Simulation summary

V4SnC2Se in P-6m2, P substituting for C, 1 in 8 by DFT-PBEsol → energy of substitution 0.5 eV
monoclinic BiCsN in C2/m, As(N) defect, 1 in 8 by DFT-r2SCAN → energy of substitution 1.1 eV
(100)-oriented orthorhombic BaBF5 surface in Pmn21, 9.9 Å film by PET-MAD-S 1.6 (machine-learned potential) → specific surface energy 0.5 J m-2
tetragonal ZnAg4Cu2O8 in I4/mmm by GAM (remark: doubtful: the cell and its end members may not have kept one structure) → mixing energy relative to Cu6ZnO8 and Ag6ZnO8 in the Fm-3m structure 1.509 meV/atom